First-principles data

compound	space group	case	theory	total spin population on the N atoms [electrons]	total spin population on the Si atoms [electrons]	total spin population on the Zn atoms [electrons]
beta-silicon nitride	P63/m	zinc substituting for silicon (Zn_Si), net charge -1, electron spin 1/2, roughly Cs local symmetry	PBEsol on HSE06 geometries	0.96	0.02	0.02